compound	space group	case	functional	remark	result
Zr3NbO	Pm-3m	(111) surface	DFT-r2SCAN	-	surface energy per unit area 1.94 J/m2
NdVO4	P21/c	-	DFT-r2SCAN	-	energy gain upon hole self-trapping 0.48 eV; ε_STH − ε_VBM 1.18 eV
CuZn4AlS6	C2, No. 5	-	DFT-HSE06	-	enthalpy of formation -0.96 eV/atom
Ca6SiO8	Fm-3m, No. 225	-	DFT-r2SCAN	-	ρ_calc 3.25 g/cm³; cohesive energy 5.77 eV/atom
Y5Te4Se4	P2/m	-	r²SCAN+rVV10	-	B0 31 GPa
KBa14GdSc16O40	Pm, No. 6	-	DFT-r2SCAN	-	modulus of rigidity 53 GPa; elastic modulus 135 GPa
CdSiF6	R-3, No. 148	-	DFT-r2SCAN	-	net magnetic moment μ 0.00 μB per atom
RaNbO3	Pm-3m	-	DFT-r2SCAN	-	cell volume per atom 14.2 Å3/atom
W15Tc	Pm-3m	-	DFT-r2SCAN	-	calculated VBM–CBM gap 0.00 eV
TiSnTe	P4/nmm, No. 129	-	DFT-r2SCAN	-	net magnetic moment μ 0.00 μB per atom
Co7MnAu8O16	C2/m, No. 12	-	r²SCAN+U	the magnetic order is undecided	maximum magnetic moment on an individual atom 3.42 μB; spontaneous magnetization 0.13 T; magnitude of the spin polarization at the Fermi level 100 %; ferromagnetic stabilization energy relative to the lowest competing magnetic order 2 meV per magnetic atom
Ba7Ca16CdBr48	P31m, No. 157	-	r²SCAN0	-	calculated VBM–CBM gap 5.48 eV
SrCdPF	P4/nmm, No. 129	-	r²SCAN+rVV10	-	B0 60 GPa
Lu2YC	P-3m1, No. 164	-	r²SCAN+D4	-	enthalpy of formation -0.35 eV/atom
Ge3As2Te6	C2/m, No. 12	-	rev-vdW-DF2	-	net magnetic moment μ 0.00 μB per atom
gray tin (tin)	-	-	DFT-r2SCAN	-	net magnetic moment μ 0.00 μB per atom